Computed values

r²SCAN gives rhombohedral La<sub>6</sub>NiRuIn<sub>2</sub> (space group No. 148) a bare Drude plasma energy of 2.86 eV, an energy of the lowest-lying plasmon of 10.98 eV, a plasmonic quality factor −ε<sub>1</sub>/ε<sub>2</sub> at 633 nm of 0.11, a total solar absorptance of an opaque surface of 42 %, a fraction of daylight transmitted by a 10-nm-thick film of 25 % and a hyperbolic bandwidth of 0.00 eV. r²SCAN predicts that orthorhombic KGaF<sub>4</sub> (space group No. 63) has an electron DOS effective mass of 0.59 m0, a N<sub>c</sub> at 300 K of 1.1e+19 cm^-3, a CB1–CB2 separation of 2.46 eV, a valence-band hole effective mass of 7.2 m0, a m<sub>dh</sub>* of 16 m0 and a N<sub>V</sub> (300 K) of 1.5e+21 cm^-3. r²SCAN gives monoclinic Y<sub>5</sub>Sc<sub>2</sub> (space group No. 15) a net spin moment of 0.67 μ_B/atom. r²SCAN+rVV10 gives rhombohedral Cs<sub>4</sub>NaCe<sub>3</sub>Te<sub>8</sub> (space group No. 166) a heat of formation of -1.45 eV atom⁻¹. r²SCAN gives hexagonal UHg<sub>2</sub> (space group No. 191) a net spin moment of 0.00 μ_B/atom. r²SCAN predicts that tetragonal ordered Mg<sub>0.75</sub>Zn<sub>0.25</sub>Pt<sub>3</sub> (space group No. 123) has a principal component of the electric field gradient at the zinc site of -0.02 ×10²¹ V/m². r²SCAN gives SnIrTe (space group P21) an effective mass of holes in a direction inclined at 2° to [10−1] of 0.26 m0, an effective mass of holes in the b direction of 0.45 m0 and an effective mass of holes in a direction inclined at 3° to [101] of 1.2 m0. r²SCAN predicts that orthorhombic ZrRh<sub>2</sub> (space group No. 62) has a Drude plasma energy ħΩ_p of 2.42 eV, an rms electron group velocity at E<sub>F</sub> of 2.54 ×10⁵ m/s, a product of resistivity and mean free path of 24.1 ×10⁻¹⁶ Ω m², a minimum plasma frequency of 2.11 eV, a maximum plasma energy ħω_p of 2.76 eV and a best-axis ρλ of 19.8 ×10⁻¹⁶ Ω m².